Simulation summary

Formula & Case & Method & Remark & Quadrupole coupling C_Q of ⁷¹Ga [MHz] \\
\hline
amorphous In-Ga oxide (In:Ga = 1:5) & Ga atom (bonded to 4 O; 3.78 Å from the defect) at an O vacancy with one H 3.2 Å away (charge -1; as H on metal; the missing O was bonded to 3 Ga; the metals nearest to the vacant site are Ga at 1.6 Å, In at 1.8 Å, Ga at 2.1 Å, Ga at 3.1 Å and Ga at 3.4 Å) & HSE06 on r2SCAN geometries & such values missed their lab check; a learned potential made the glass; metals trap two of the electrons, and in HSE06 such forms are almost never as stable as charge +1 & -17.6 \\
amorphous Ga-Zn-O with Ga:Zn = 5:1 & Ga atom (bonded to 4 O; 2.75 Å from the defect) (the higher in coupling of 2 such) at interstitial H (charge -1; as a hydroxyl; nearest metals Zn at 2.2 Å, Ga at 2.6 Å, Ga at 2.7 Å, Ga at 2.8 Å and Ga at 2.9 Å) & LAK on r2SCAN geometries & such values missed their lab check; a learned potential made the glass; metals trap two of the electrons; includes a lasting rearrangement of the glass & 18.4 \\